DFT results

| Crystal | Space group | System | Theory | Remark | Principal ¹⁷O hyperfine value (smallest in size) [MHz] | Principal ¹⁷O hyperfine value (middle in size) [MHz] | Principal ¹⁷O hyperfine value (largest in size) [MHz] | Core-polarization part of the isotropic ¹⁷O hyperfine coupling [MHz] |
|---|---|---|---|---|---|---|---|---|
| alpha-quartz silicon dioxide | #154 | pair made of arsenic substituting for silicon and aluminum substituting for silicon, charge -1, spin 1/2, about C1 symmetry, nucleus: O with 1 Si at 1.61 Å and 1 As at 1.75 Å, 1.75 Å from the atom with the most spin | HSE06 | this charge is never the stable one | -22.2 | -22.4 | -44.6 | 5.11 |